r2SCAN with semicore states gives an O atom (bonded to 4 In at 2.16 to 2.41 Å) in amorphous InGaZnO4 of low density (5.53 g/cm³) (defect-free, quenched sample 2) (remark: such values missed their lab check; a learned potential made the glass) a C_Q(¹⁷O) of -1.76 MHz.